First-principles data

At the r2SCAN level, tetragonal Al16Co3Y4 (space group P4/mmm, #123) shows a real part of the relative permittivity at 633 nm of 7.1 and an optical dielectric constant (imaginary part, 633 nm) of 24.